Computed values

## aluminum nitride (AlN), Li incorporated on the Al sublattice next to S incorporated on the N sublattice (Li_Al–S_N), charge 0, spin 1/2, about Cs symmetry, nucleus: S with 1 Li at 2.17 Å and 3 Al at 2.19 to 2.26 Å, part of the defect, 3.12 Å from the atom with the most spin
PBEsol on HSE06 geometries results
remark: the isotropic part lacks core polarization
³³S hfcc a_iso: 5.00 MHz
dipolar part T of the ³³S hyperfine tensor (A∥ = A_iso + 2T): 4.69 MHz

## α-quartz silica, Ge incorporated on the Si sublattice next to S incorporated on the O sublattice (Ge_Si–S_O), charge +1, spin 1/2, about C1 symmetry, nucleus: S with 1 Si at 2.18 Å and 1 Ge at 2.25 Å, part of the defect and with the most spin
r2SCAN on HSE06 geometries results
remark: the isotropic part lacks core polarization
³³S hfcc a_iso: 53.9 MHz
dipolar part T of the ³³S hyperfine tensor (A∥ = A_iso + 2T): 77.3 MHz

## beta-Ga2O3 in C2/m, S on O's site next to S on O's site, charge +1, spin 1/2, on the O site with 3 Ga at a mean 1.91 Å and the O site with 3 Ga at a mean 1.91 Å, about Ci symmetry, nucleus: S with 3 Ga at 2.22 to 2.36 Å and 1 S at 2.44 Å, part of the defect and with the most spin, mean of 2 alike
r2SCAN on HSE06 geometries results
remark: this charge is never the stable one; the isotropic part lacks core polarization
³³S hfcc a_iso: 126 MHz
dipolar part T of the ³³S hyperfine tensor (A∥ = A_iso + 2T): 36.4 MHz

## gallium phosphide (GaP), S incorporated on the P sublattice next to a missing Ga atom (S_P–v_Ga), charge -1, spin 1/2, about Cs symmetry, nucleus: S with 3 Ga at 2.34 to 2.35 Å, part of the defect, 3.77 Å from the atom with the most spin
HSE06 results
remark: the isotropic part lacks core polarization
³³S hfcc a_iso: -1.27 MHz
dipolar part T of the ³³S hyperfine tensor (A∥ = A_iso + 2T): 0.30 MHz

## silicon (Si), Au at a substitutional site next to S at a substitutional site (Au_Si–S_Si), charge 0, spin 1/2, about Cs symmetry, nucleus: S with 3 Si at 2.31 Å and 1 Au at 2.77 Å, part of the defect, 2.77 Å from the atom with the most spin
PBEsol on HSE06 geometries results
remark: the isotropic part lacks core polarization
³³S hfcc a_iso: 2.50 MHz
dipolar part T of the ³³S hyperfine tensor (A∥ = A_iso + 2T): 0.74 MHz

## baddeleyite-type hafnium oxide, S incorporated on the O sublattice next to W incorporated on the Hf sublattice (S_O–W_Hf), charge +1, spin 1/2, on the O site with 4 Hf at a mean 2.20 Å, about C1 symmetry, nucleus: S with 1 W at 2.27 Å and 3 Hf at 2.44 to 2.50 Å, part of the defect, 2.27 Å from the atom with the most spin
DD-PBE0 on HSE06 geometries results
remark: the isotropic part lacks core polarization
³³S hfcc a_iso: -7.39 MHz
dipolar part T of the ³³S hyperfine tensor (A∥ = A_iso + 2T): 2.90 MHz

## 4H-silicon carbide in No. 186, S incorporated on the C sublattice next to a missing C atom (S_C–v_C), 4H polytype, charge +1, spin 1/2, on the hexagonal site of C and the quasi-cubic site of C, about Cs symmetry, nucleus: S with 4 Si at 2.15 to 2.44 Å, part of the defect, 3.48 Å from the atom with the most spin
PBEsol on HSE06 geometries results
remark: the isotropic part lacks core polarization
³³S hfcc a_iso: -4.35 MHz
dipolar part T of the ³³S hyperfine tensor (A∥ = A_iso + 2T): -0.17 MHz

## gallium nitride (GaN), Mn incorporated on the Ga sublattice next to S incorporated on the N sublattice (Mn_Ga–S_N), charge +1, spin 2, about Cs symmetry, nucleus: S with 3 Ga at 2.24 to 2.26 Å and 1 Mn at 2.34 Å, part of the defect, 2.34 Å from the atom with the most spin
PBEsol on HSE06 geometries results
remark: the isotropic part lacks core polarization
³³S hfcc a_iso: 13.1 MHz
dipolar part T of the ³³S hyperfine tensor (A∥ = A_iso + 2T): 1.34 MHz